Computed values

## Mg1 Se8 Zn7 [No. 216], Pd on the Mg site (Pd_Mg), ordered alloy
DD-RSH-CAM results
ZPL position for hole capture by a center of charge -1: 1.67 eV
reorganisation energy λ for hole capture by a centre of charge -1: 0.27 eV
mean phonon energy of the q → q + 1 hole-capture transition with q = -1: 24 meV
lower bound to the Huang-Rhys S factor for hole capture at a centre in charge state -1: 11.4
ΔEb (classical, nonradiative hole capture, q = -1): 1.78 eV
vertical emission energy for radiative hole capture by the -1 state: 1.39 eV

## oxygen interstitial close to the amorphous HfO2/amorphous Al2O3 interface, d = 3.1 Å from interface 1 into a-HfO2, first shell: 2 Hf / 1 O (charge +2), 3 Hf (charge -2)
HISS results
remark: one site in one model; includes a wider rearrangement of the stack; the defect moves or rebonds away from this site; not converged with the cell's size; the same calculation in HSE06 missed its lab check
(+2/0) charge transition level above the VBM of amorphous HfO2: 1.21 eV
(0/-2) charge transition level above the VBM of amorphous HfO2: 2.02 eV